Calculated properties

Zn3Ag (P-6m2), on the lattice of Au3Ag by DFT (PBEsol) → Drude plasma energy (mean over directions) 8.648 eV, Drude plasma energy (in the basal plane) 8.469 eV, Drude plasma energy (along c) 8.996 eV, resistivity times mean free path, ρλ (mean over directions) 8.892 10⁻¹⁶ Ω m², resistivity times mean free path, ρλ (in the basal plane) 8.934 10⁻¹⁶ Ω m², resistivity times mean free path, ρλ (along c) 8.810 10⁻¹⁶ Ω m²
TaTi2W3 (Amm2) by DFT (PBEsol) (remark: doubtful) → Drude plasma energy (mean over directions) 5.727 eV
CdY3C (Pm-3m) by r2SCAN meta-GGA → Drude plasma energy (mean over directions) 2.203 eV, resistivity times mean free path, ρλ (mean over directions) 16.36 10⁻¹⁶ Ω m²
TiGeSi (C2/m) by DFT (PBEsol) (remark: doubtful) → Drude plasma energy (mean over directions) 5.822 eV
LaRh3Ga2 (P6/mmm) by r2SCAN meta-GGA → Drude plasma energy (mean over directions) 5.360 eV, Drude plasma energy (in the basal plane) 3.376 eV, Drude plasma energy (along c) 7.962 eV, resistivity times mean free path, ρλ (mean over directions) 11.33 10⁻¹⁶ Ω m², resistivity times mean free path, ρλ (in the basal plane) 23.99 10⁻¹⁶ Ω m², resistivity times mean free path, ρλ (along c) 5.515 10⁻¹⁶ Ω m²
MgIn2 (R32) by r2SCAN meta-GGA → Drude plasma energy (mean over directions) 8.927 eV, Drude plasma energy (in the basal plane) 8.858 eV, Drude plasma energy (along c) 9.063 eV, resistivity times mean free path, ρλ (mean over directions) 8.330 10⁻¹⁶ Ω m², resistivity times mean free path, ρλ (in the basal plane) 8.515 10⁻¹⁶ Ω m², resistivity times mean free path, ρλ (along c) 7.983 10⁻¹⁶ Ω m²
AuRhCu2 (P4/mmm) by r2SCAN meta-GGA (remark: doubtful) → Drude plasma energy (mean over directions) 5.093 eV, Drude plasma energy (in the basal plane) 4.964 eV
Zr2Sn (P63/mmc) by r2SCAN meta-GGA → Drude plasma energy (mean over directions) 1.590 eV, Drude plasma energy (along c) 2.189 eV, resistivity times mean free path, ρλ (mean over directions) 69.35 10⁻¹⁶ Ω m², resistivity times mean free path, ρλ (along c) 38.81 10⁻¹⁶ Ω m²
CaZnGe (P4/nmm), same cell size and shape as CaZnSn by DFT (PBEsol) (remark: doubtful) → Drude plasma energy (mean over directions) 2.244 eV, Drude plasma energy (in the basal plane) 2.680 eV, Drude plasma energy (along c) 0.860 eV, resistivity times mean free path, ρλ (along c) 306.5 10⁻¹⁶ Ω m²
CaPdAg4 (F-43m) by DFT (PBEsol) → Drude plasma energy (mean over directions) 5.193 eV, resistivity times mean free path, ρλ (mean over directions) 15.37 10⁻¹⁶ Ω m², Poisson's ratio (Hill average) 0.333, longitudinal speed of sound in a polycrystal 4.075 km/s, transverse speed of sound in a polycrystal 2.038 km/s, elastic Debye temperature 256.9 K
CaAg2As2 (P-3m1) by DFT (PBEsol) → Drude plasma energy (mean over directions) 4.250 eV, Drude plasma energy (in the basal plane) 4.177 eV, Drude plasma energy (along c) 4.392 eV, resistivity times mean free path, ρλ (mean over directions) 16.14 10⁻¹⁶ Ω m², resistivity times mean free path, ρλ (in the basal plane) 16.04 10⁻¹⁶ Ω m², resistivity times mean free path, ρλ (along c) 16.36 10⁻¹⁶ Ω m²
In2GaAs2Sb (P-3m1), [0001]–[1-100] shear strain: +3.38% by DFT (PBEsol) (remark: doubtful: differences from other cells or methods may come from unequal k-meshes, smearings or other settings) → Drude plasma energy (mean over directions) 6.138 eV, resistivity times mean free path, ρλ (mean over directions) 12.87 10⁻¹⁶ Ω m²